At the LAK on r²SCAN geometries level, a Zn atom (bonded to 5 O at 1.98 to 2.25 Å) in InGaZnO4 with an amorphous structure (quenched structure 8, no defects) (remark: such values missed their lab check; a learned potential made the glass) shows a ⁶⁷Zn quadrupole coupling C_Q (eQV_zz/h) of -17.2 MHz.